Calculated properties

NiAuSn6Bi2 (C2) by optB86b-vdW => N(E) within ~0.4 eV of EF 0.464 states/eV per atom
TaAl3 (Cmmm) by DFT-PBEsol => N(E) within ~0.4 eV of EF 0.485 states/eV per atom
zinc-blende SnC by DFT-PBE => V/N 16 Å3/atom
Ga2TeSe (P-3m1), sheet, 2 layers by r2SCAN+D3(BJ) => CBM effective mass 0.15 mₑ
Y2TaNbO8 (C2), Hf dopant on an Y site (site 2 of 2), 1 in 4 by DFT-PBE => lattice parameter a 6.941 Å, unit-cell parameter b 10.93 Å, length of lattice vector c 5.078 Å, doped-site bond distance d_avg, averaged over the 8 nearest neighbours 2.238 Å, relative change in mean atomic volume -3.205 %
ordered Hf0.5Zr0.5S2 (P2/m), nanosheet, 2 layers by PBE+D3(BJ) => computed lowest direct bandgap 1.039 eV
LiAg, (110)-oriented slab, about 11 Å thick, with Zn for the outermost Li by PW91 => work function Φ 4.3 eV
MgPt2Al, (001)-oriented slab, about 10 Å thick (on the ordered crystal's own axes), with Zn for the outermost Mg by optB88-vdW => work function Φ 4.7 eV